Formula	Space group	System	Theory	net magnetic moment μ [Bohr magnetons per atom]
VTiS₄	P3̄m1	-	PBE+D3(BJ)	0.11
FePd₂LiO₄	C2/m	+3% biaxial strain in the (010) plane, other dimensions held	DFT (PBEsol)	0.28
MnFeGa2F10	C2/m	+3% biaxial strain in the (001) plane	DFT (r2SCAN)	0.64
CoRu₄	R3̄m	-2.4% biaxial strain in the (0001) plane	DFT (PBE)	0.26